At the r²SCAN level, KPb7Mo8O32 in P-4 shows a formation energy of -1.97 eV/atom.

At the r²SCAN level, SrLa3Cr4O12 in Cm shows a formation energy of -3.06 eV/atom.

According to r²SCAN, Ce2Si3 in Imm2 has a density of 5.10 g/cm³, an energy above competing phases of 67 meV/atom, a cohesive energy of 5.05 eV/atom and a states at Fermi level of 0.63 per eV per atom.

According to GGA-PBEsol, a (1 0 7) slab of PtRuNb3B4 in Pmmn has a surface energy of 2.68 J/m2.

At the r²SCAN+rVV10 level, InGaSeS2 in P-3m1 shows a magnetic moment of 0.00 μB/atom.

According to r²SCAN+rVV10, Bi4PtRh3SrK in P4/nmm has a volume of 24.9 Å³/atom.

At the r²SCAN level, CuLa2N2 in I4/mmm shows a bulk modulus of 111 GPa.

According to r²SCAN, Al8Si in I4/mmm has a shear modulus of 37 GPa and a Young's modulus of 99 GPa.

At the r²SCAN level, the (001) surface of Cu5PdSe4 in P-4 shows a work function of 4.96 eV.

At the r²SCAN level, VAg2O4 in R-3m (NM calculation) shows a volume of 12.8 Å³/atom.

At the r²SCAN level, BeSiB2P4 in I-4 shows a bulk modulus of 131 GPa.

At the r²SCAN level, LiMgTiSbO6 in R3 shows a formation energy of -2.51 eV/atom.

According to r²SCAN+rVV10, KSc9Mg9B30 in P31m has a formation energy of -0.54 eV/atom.

At the r²SCAN level, Al3Ni4Ti in R-3m shows a bulk modulus of 178 GPa.

According to r²SCAN+rVV10, a (01-12) slab of Mg3Cs4GeI12 in R-3m (different surface termination) has a surface energy of 0.26 J/m2.

According to RPBE, a (0 0 1) slab of Sn2Nb3B4 in Immm (slab: large) has an adsorption energy of H by RPBE of 0.24 eV.

At the HSE06 without dispersion (on r²SCAN+D4's structures) level, Nb4Ti2N3Cl6 in C2/m (scheme: MBD-FI, parts: layers) shows an exfoliation energy in HSE06 without a dispersion term of -2.2 meV/Å².

According to r²SCAN+rVV10, Cd5HgLi12S12 in Cmm2 has a formation energy of -1.15 eV/atom.

At the r²SCAN level, Pt3Co2Ge3 in Pbam shows a volume of 14.9 Å³/atom.

According to r²SCAN, actinium sesquisulfide in Pnma has a volume of 28.1 Å³/atom.

At the r²SCAN level, RuSi2 in Cmce shows a bulk modulus of 201 GPa.

According to HSE, InPaO4 in I41/a has a theoretical least direct gap of 4.68 eV and a theoretical band gap with spin-orbit coupling of 4.55 eV.

At the r²SCAN level, η-Ni3W3C shows a magnetic moment of 0.00 μB/atom.

According to r²SCANh, NbTi7Mg31CuN32 in P1 has a theoretical band gap with spin-orbit coupling of 1.80 eV and an energy above competing phases of 57 meV/atom.